Calculated properties

Formula; Space group; Theory; Result
F8Pd2Ru; #12; HSE; computed Eg (direct) 2.52 eV
CeCl5Cs; #15; HSE; "computed Eg (direct) 2.94 eV; bandgap calculated with spin–orbit coupling (SOC) 2.77 eV; computed lowest direct bandgap including spin-orbit interaction 2.79 eV"
Al2BaO8Si2; #147; HSE; "computed Eg (direct) 6.88 eV; bandgap calculated with spin–orbit coupling (SOC) 6.70 eV"
C3H7N9O; #14; HSE; "computed Eg (direct) 4.19 eV; bandgap calculated with spin–orbit coupling (SOC) 4.16 eV"